At the HSE06+D3 level, C4H5ClN2O4 (space group P21/c) (at 1.5 GPa) shows a longest distance from Cl to its first shell of neighbours of 1.437 Å and a change in volume of -6.699 %. According to PBEsol, Tl2ZnF4 (space group I4/mmm) has a bulk modulus of 47 GPa. According to v2-sregTM, hexagonal ZrTe (space group P-6m2) has a calculated band gap of 0.00 eV. According to PET-OMat-S (machine-learned potential), tetragonal Ni2AuZn (space group P4/mmm) has a shear modulus (Hill average) of 47.71 GPa, a Young's modulus (Hill average) of 129.7 GPa, an elastic constant C11 of 206.6 GPa, an elastic constant C12 of 106.3 GPa, an elastic constant C13 of 146.2 GPa and an elastic constant C33 of 175.7 GPa. At the PET-OMat-S (machine-learned potential) level, Mn3FeCo4 (space group Pmmm) (remark: without LO-TO splitting) shows a highest zone-center phonon of 297 cm⁻¹. At the r2SCAN+D3(BJ) level, SiSSe (space group P21/c) (-2% uniaxial strain along [001]) shows an onset of strong absorption (10 per μm) of 3.804 eV, a reflectance at 589 nm of 17.94 %, a refractive index at 589 nm of 2.469, an extinction coefficient at 589 nm of 0.000, a refractive index at 193 nm of 2.513 and an extinction coefficient at 193 nm of 1.637. At the PBEsol level, orthorhombic SrMn2N3 (space group Cmcm) (under biaxial strain of -0.75% in the (010) plane) shows a volume of 13.3 Å³ per atom. According to r2SCAN+rVV10, tetragonal LaCoAs (space group I41md) (remark: doubtful: a missing or small moment may come from starting with too little spin, or none) has a volume of 20.1 Å³ per atom. According to SevenNet-0 (machine-learned potential), orthorhombic AuCo4NiSn2 (space group Amm2) has a formation energy of 0.08 eV per atom. According to GW (G₀W₀@r2SCAN), GeCl3 (space group R-3) has a calculated band gap of 6.77 eV. According to MACE-MPA-0+D3(BJ) (machine-learned potential), monoclinic InScGe2O7 (space group C2) (lattice parameters set to YScGe2O7 values) has a bulk modulus of 122 GPa. At the r2SCAN level, rhombohedral CsTiS2 (space group R3m) shows an elastic Debye temperature of 310.1 K. At the evGW0@r2SCAN level, trirutile Li2TiF6 (under biaxial strain of +0.8% in the (100) plane) shows a calculated band gap of 9.54 eV. At the PBEsol level, Ba2FePtO6 (space group Fm-3m) (+1.6% biaxial strain in the (110) plane) shows a magnetic moment of 0.54 μB per atom. At the r2SCAN level, hexagonal V6CuTeSe (space group P-6) shows a volume of 14.6 Å³ per atom. According to LDA, monoclinic TaSn2S3Te2Se (space group Cm) has a calculated band gap of 0.00 eV.